We ran HSE06 on the Ru_Hf defect in ferroelectric orthorhombic hafnium(IV) oxide and found that its (-1/-2) defect level above the top of the valence band is 3.84 eV, its (-1/-2) defect level below the bottom of the conduction band is 2.25 eV, its (-2/-4) defect level above the top of the valence band is 4.81 eV and its (-2/-4) defect level below the bottom of the conduction band is 1.27 eV.
When the Te_i defect in wurtzite zinc telluride [P63mc] is calculated with r2SCAN+rVV10 with HSE06 band edges, the (+1/0) defect level above the top of the valence band is 0.35 eV, the (+1/0) defect level below the bottom of the conduction band is 1.99 eV, the (0/-2) defect level above the top of the valence band is 2.12 eV and the (0/-2) defect level below the bottom of the conduction band is 0.22 eV.
We ran r2SCAN on Sb on Sn's site next to a vacancy of Sn in rutile SnO2 [P42/mnm] (remark: Sb_Sn–v_Sn(+1) can rearrange into a lower defect; the host may rearrange around Sb_Sn–v_Sn(+1); the host may rearrange around Sb_Sn–v_Sn(0); Sb_Sn–v_Sn can rearrange into a lower defect) and found that its (+1/0) defect level above the top of the valence band is 0.68 eV.
When the Na_Cd-P_Te associate in cadmium(II) telluride (CdTe) is calculated with HSE06 (remark: the host may rearrange around Na_Cd–P_Te(0); a lower state of Na_Cd–P_Te(0) may be missing), the (0/-1) defect level above the top of the valence band is 0.58 eV and the (0/-1) defect level below the bottom of the conduction band is 0.93 eV.
When the W_Nb defect in wolframite-type scandium orthoniobate is calculated with DD-RSH-CAM, the (+1/0) defect level above the top of the valence band is 4.42 eV, the (+1/0) defect level below the bottom of the conduction band is 1.89 eV, the (-2/-3) defect level above the top of the valence band is 5.70 eV and the (-2/-3) defect level below the bottom of the conduction band is 0.61 eV.
When interstitial H in Ba2P2Se6 [P21/c] is calculated with r2SCAN+rVV10 with HSE06 band edges (remark: further charges may be stable), the (+1/-1) defect level above the top of the valence band is 1.60 eV and the (+1/-1) defect level below the bottom of the conduction band is 1.53 eV.
When the O_i defect in Ba2Sn3O8 [C2/m] is calculated with HSE06, the (+1/0) defect level above the top of the valence band is 1.05 eV, the (+1/0) defect level below the bottom of the conduction band is 2.81 eV, the (0/-2) defect level above the top of the valence band is 3.43 eV and the (0/-2) defect level below the bottom of the conduction band is 0.44 eV.
When the Va_Sn defect in Ta2RuPtSn2 [I-42d] is calculated with r2SCAN with HSE06 band edges (remark: further charges may be stable), the (-2/-3) defect level above the top of the valence band is 1.24 eV and the (-2/-3) defect level below the bottom of the conduction band is 0.21 eV.